When a neutral missing W atom (site 1 of 2) in W3MoSi8 (space group Pmmm) (24-atom cell, from the pure elements) is calculated with DFT (PBEsol) (remark: doubtful: it includes the strain energy of another functional's geometry), the ΔE_f is 3.50 eV.